formula & symmetry & functional & N(E) within ~0.2 eV of E_F [states/eV per atom] \\
\hline
Zr5Co4Cu & P4/mmm & DFT (r2SCAN) & 1.056 \\
Sn₃C & P6₃mc & rev-vdW-DF2 & 0.490 \\